When an O atom (bonded to 4 Zn; 2.85 Å from the defect) at an O vacancy holding one H (charge +1; as H on metal; the missing O was bonded to 1 In, 1 Ga and 2 Zn; nearest metals Ga at 1.9 Å, Zn at 2.0 Å, In at 2.5 Å, Zn at 2.6 Å and Zn at 3.3 Å) in a-InGaZnO (In:Ga:Zn = 1:1:4) is calculated with HSE06 on r²SCAN geometries (remark: such values missed their lab check; a learned potential made the glass), the C_Q(¹⁷O) is -2.57 MHz.

We ran HSE06 on r²SCAN geometries on an O atom (bonded to 2 Ga and 1 Zn; 3.30 Å from the defect) at an O vacancy holding two H (charge 0; as two H on metals; the missing O was bonded to 2 Ga and 1 Zn; nearest metals Ga at 1.8 Å, Zn at 1.9 Å, Ga at 2.2 Å, Zn at 3.2 Å and Ga at 3.2 Å) in amorphous Ga-Zn oxide (Ga:Zn = 1:1) (remark: such values missed their lab check; a learned potential made the glass) and found that its C_Q(¹⁷O) is 5.44 MHz.

We ran r²SCAN with semicore states on an O atom (bonded to 1 In and 3 Zn at 2.02 to 2.04 Å) in a-InGaZnO (In:Ga:Zn = 1:3:2) (defect-free, quenched sample 7) (remark: such values missed their lab check; a learned potential made the glass) and found that its C_Q(¹⁷O) is -2.36 MHz.

We ran DFT-r2SCAN on an O atom (bonded to 2 In, 1 Ga and 1 Zn; to 1 In, 1 Ga and 1 Zn without the defect; 3.74 Å from the defect) at interstitial H (charge +1; as a hydroxyl; nearest metals In at 2.3 Å, Ga at 2.6 Å, In at 2.6 Å, In at 2.7 Å and Ga at 2.9 Å) in amorphous In-Ga-Zn oxide (In:Ga:Zn = 2:2:1) (remark: such values missed their lab check; a learned potential made the glass) and found that its C_Q(¹⁷O) is 2.81 MHz and its asymmetry parameter of the nuclear quadrupole interaction is 0.88.

When an O atom (bonded to 3 Ga; 2.47 Å from the defect) at an O vacancy (charge +2; the missing O was bonded to 3 Ga; nearest metals Ga at 1.8 Å, Ga at 2.2 Å, Ga at 2.4 Å, Ga at 2.4 Å and Ga at 3.2 Å) in amorphous Ga2O3 is calculated with DFT-r2SCAN (remark: such values missed their lab check; a learned potential made the glass; includes a lasting rearrangement of the glass), the C_Q(¹⁷O) is 5.51 MHz and the asymmetry parameter of the nuclear quadrupole interaction is 0.51.

We ran LAK on r²SCAN geometries on an O atom (bonded to 3 In and 1 Ga; 3.40 Å from the defect) at an O vacancy holding one H (charge -1; as H on metal; the missing O was bonded to 1 In, 1 Ga and 2 Zn; nearest metals In at 1.4 Å, In at 2.1 Å, In at 2.1 Å, Zn at 3.0 Å and Ga at 3.4 Å) in a-InGaZnO (In:Ga:Zn = 4:2:3) (remark: such values missed their lab check; a learned potential made the glass; metals trap two of the electrons, and in HSE06 such forms are almost never as stable as charge +1; the sign means little, as η is near 1) and found that its C_Q(¹⁷O) is -1.38 MHz.

When an O atom (neighbours Ga at 1.84 Å (which has 4 O), Ga at 1.85 Å (3 O), In at 2.13 Å (6 O); 2.73 Å from the defect) at an O vacancy holding one H (charge +1; as H on metal; the missing O was bonded to 2 Ga and 1 Zn; nearest metals Ga at 1.8 Å, Ga at 2.1 Å, Ga at 3.2 Å, Zn at 3.4 Å and Zn at 3.4 Å) in a-InGaZnO (In:Ga:Zn = 1:1:2) is calculated with LAK on r²SCAN geometries (remark: such values missed their lab check; a learned potential made the glass; includes a lasting rearrangement of the glass), the C_Q(¹⁷O) is 5.61 MHz and the asymmetry parameter of the nuclear quadrupole interaction is 0.25.

When an O atom (bonded to 1 In, 1 Ga and 2 Zn at 1.84 to 2.38 Å) in a-InGaZnO (In:Ga:Zn = 2:1:1) (defect-free, quenched sample 4) is calculated with r²SCAN with semicore states (remark: such values missed their lab check; a learned potential made the glass), the C_Q(¹⁷O) is 2.21 MHz.

We ran LAK on r²SCAN geometries on an O atom (bonded to 3 In and 1 Zn; 3.04 Å from the defect) at an O vacancy holding one H (charge +1; as H on metal; the missing O was bonded to 1 In, 1 Ga and 1 Zn; nearest metals Ga at 1.8 Å, Zn at 2.1 Å, In at 2.4 Å, Zn at 3.0 Å and Ga at 3.5 Å) in amorphous InGaZnO4 (remark: such values missed their lab check; a learned potential made the glass; includes a lasting rearrangement of the glass) and found that its C_Q(¹⁷O) is -3.18 MHz.

We ran DFT-r2SCAN on an O atom (bonded to 2 In and 2 Zn; 3.42 Å from the defect) at an O vacancy holding one H (charge -1; as H on metal; the missing O was bonded to 1 In, 1 Ga and 2 Zn; nearest metals Zn at 1.9 Å, Ga at 1.9 Å, In at 2.2 Å, Zn at 2.3 Å and Zn at 3.4 Å) in a-InGaZnO (In:Ga:Zn = 5:1:6) (remark: such values missed their lab check; a learned potential made the glass; it may ionize in a larger cell; metals trap two of the electrons, and in HSE06 such forms are almost never as stable as charge +1) and found that its C_Q(¹⁷O) is -2.64 MHz and its asymmetry parameter of the nuclear quadrupole interaction is 0.79.

When an O atom (bonded to 1 In, 1 Ga and 1 Zn; 3.44 Å from the defect) at interstitial H (charge +1; as a hydroxyl; nearest metals In at 2.6 Å, In at 2.6 Å, In at 3.0 Å, Ga at 3.2 Å and In at 3.8 Å) in amorphous In-Ga-Zn oxide (In:Ga:Zn = 3:1:1) is calculated with LAK on r²SCAN geometries (remark: such values missed their lab check; a learned potential made the glass), the C_Q(¹⁷O) is -3.52 MHz.

When an O atom (bonded to 3 In and 1 Ga at 2.03 to 2.26 Å) in amorphous indium-gallium oxide (1:2 In:Ga) (defect-free, quenched sample 2) is calculated with DFT-r2SCAN (remark: such values missed their lab check; a learned potential made the glass), the C_Q(¹⁷O) is 2.16 MHz and the asymmetry parameter of the nuclear quadrupole interaction is 0.65.

We ran LAK on r²SCAN geometries on an O atom (bonded to 1 In and 2 Ga; 3.38 Å from the defect) at interstitial H (charge +1; as a hydroxyl; nearest metals In at 2.5 Å, Ga at 2.5 Å, In at 2.6 Å, Ga at 3.0 Å and Ga at 3.0 Å) in amorphous In-Ga-Zn oxide (In:Ga:Zn = 1:2:1) (remark: such values missed their lab check; a learned potential made the glass; includes a lasting rearrangement of the glass) and found that its C_Q(¹⁷O) is 6.10 MHz.

We ran DFT-r2SCAN on an O atom (of a hydroxyl; neighbours In at 2.08 Å (which has 4 O), In at 2.14 Å (6 O); H at 1.025 Å; 1.03 Å from the defect) at an O vacancy holding two H (charge +2; as one H on metal and a hydroxyl; the missing O was bonded to 3 In and 1 Ga; nearest metals In at 2.1 Å, Ga at 2.1 Å, In at 2.4 Å, In at 2.6 Å and In at 3.3 Å) in amorphous indium-gallium oxide (2:1 In:Ga) (remark: such values missed their lab check; a learned potential made the glass) and found that its C_Q(¹⁷O) is 5.56 MHz and its asymmetry parameter of the nuclear quadrupole interaction is 0.23.

When an O atom (bonded to 2 Ga and 1 Zn; 3.78 Å from the defect) at an O vacancy holding two H (charge +2; as one H on metal and a hydroxyl; the missing O was bonded to 1 Ga and 3 Zn; nearest metals Ga at 1.7 Å, Zn at 2.0 Å, Zn at 2.1 Å, Zn at 2.4 Å and Ga at 3.3 Å) in a-InGaZnO (In:Ga:Zn = 1:3:6) is calculated with DFT-r2SCAN (remark: such values missed their lab check; a learned potential made the glass; includes a lasting rearrangement of the glass; the sign means little, as η is near 1), the C_Q(¹⁷O) is -4.69 MHz and the asymmetry parameter of the nuclear quadrupole interaction is 0.96.

We ran LAK on r²SCAN geometries on an O atom (bonded to 2 In and 1 Ga; to 3 In and 1 Ga without the defect; 3.96 Å from the defect) at interstitial H (charge -1; as a hydroxyl; nearest metals In at 2.4 Å, Ga at 2.5 Å, In at 2.5 Å, In at 2.7 Å and Ga at 3.0 Å) in amorphous indium-gallium oxide (1:1 In:Ga) (remark: such values missed their lab check; a learned potential made the glass; metals trap two of the electrons, and in HSE06 such forms are almost never as stable as charge +1; includes a lasting rearrangement of the glass) and found that its C_Q(¹⁷O) is 4.50 MHz.